Simulation summary

Task: estimate the DFT (r2SCAN) result for GaIrBa (P6$_3$/mmc).
Answer: ε″ (interband, 0.5 eV) 49, ε″ (interband, 0.75 eV) 40, ε″ (interband, 1 eV) 24, ε″ (interband, 1.25 eV) 15, ε″ (interband, 1.5 eV) 11 and ε″ (interband, 2 eV) 29

Q: What does DFT (r2SCAN) give for IrNi$_2$Zr (Pmmn)?
A: The ρλ product along the least favorable axis is 20.9 ×10⁻¹⁶ Ω m² and the spin polarization P of the electric current is 23 %.

Q: What does DFT (r2SCAN) give for Ta6FeAs2 (P-62m)?
A: The tantalum 5d density of states at the Fermi energy per eV per tantalum atom is 0.69, the iron 3d density of states at the Fermi energy per eV per iron atom is 0.74, the arsenic 4s density of states at the Fermi energy per eV per arsenic atom is 0.021 and the arsenic 4p density of states at the Fermi energy per eV per arsenic atom is 0.12.

Task: estimate the DFT (r2SCAN) result for Ga$_4$Cu$_2$PdSr (R$\bar{3}$m).
Answer: wavelength of the dip in reflectivity 410 nm and reflectance at the local minimum of the reflection spectrum 43 %

Q: What does r2SCAN+rVV10 give for C$_6$H$_5$Cl$_2$NO (P2$_1$/c)?
A: The n-type DOS effective mass is 3.6 m0, the effective density of states in the conduction band at 300 K is 1.7e+20 cm^-3, the energy distance from the lowest conduction band to the next is 0.00 eV, the m$_h$* (DOS) is 24 m0, the hole effective density of states (Nv) at 300 K is 3e+21 cm^-3 and the energy separation ΔE to the next valence band is 0.00 eV.

Task: estimate the DFT (r2SCAN) result for Y3Ag3TiS8 (R-3m).
Answer: ab-plane hole mass 0.76 m0 and hole mass parallel to the c-axis 0.61 m0

Q: What does r2SCAN+rVV10 give for PaCs$_3$S$_8$ (I$\bar{4}$2m)?
A: The formation enthalpy is -1.2 eV per atom.

Task: estimate the DFT (r2SCAN) result for PdMg$_{11}$Ca (C2/m).
Answer: unscreened free-electron (Drude) plasma energy 5.17 eV, lowest principal unscreened plasma frequency 5.01 eV, lowest bulk plasmon energy 10.86 eV, plasmonic quality factor −ε$_1$/ε$_2$ at 633 nm 1.4, percentage of solar radiation absorbed by an opaque slab 19 % and luminous transmittance T$_{lum}$ for a 10 nm thin film 27 %